[TASK] an O vacancy with added Cl near the interface of amorphous HfO2 on amorphous SiO2, 5.5 Å into the amorphous HfO2 from interface 1 (remark: one site in one model; includes a wider rearrangement of the stack; its depth differs with its charge; the same calculation in HSE06 missed its lab check): transition level above valence band of amorphous HfO2 (0/-1) = 4.24 eV